rev-vdW-DF2 on r2SCAN+rVV10 geometries gives the reaction Si-O + CH3OH → Si-OCH3 + H-O of one molecule with one Si-O bond in organosilicate glass (SiCOH) with one methyl group to each Si (modelled as Si22C22O33H66) (at one 1.63 Å bond picked as typical, with the attacked Si bonded to 3 O and 1 C, and the leaving O to 2 Si at an angle of 148° to the bond) (remark: barely checked against measurements; the glass is a bond-switching model; probably about 0.2 eV too low, to judge by coupled cluster on molecules) a TS energy (relative to the isolated molecule and bare glass) of 1.47 eV and a ΔE‡ relative to the molecule's lowest minimum beside the bond of 1.71 eV. r2SCAN ΔSCF on r2SCAN+rVV10 geometries gives a C atom (bonded to 2 H, N and C; C-N 1.46 Å, C-C 1.53 Å; one of 3 alike) of intact adsorbed Hf(NEtMe)4 on clean (0001) surface of β-Si3N4 (θ = 0.67 nm⁻²) (remark: its lab check passed, but had no case like this; the surface is metastable, as it has a lower form; partly dissociated, with a bond stretched by over 18%) a binding energy E_b of the carbon 1s level with respect to the vacuum level of the surface without adsorbates (calibrated to one measured line) of 291.25 eV.